Simulation summary

Compound & System & Functional & Calculated direct gap E$_g$,dir [eV] \\
\hline
sodium thiophosphate & (001)-oriented film, approximately 14 Å thick, indexed in the ordered unit cell, with Te on the outermost S sites & WC & 1.639 \\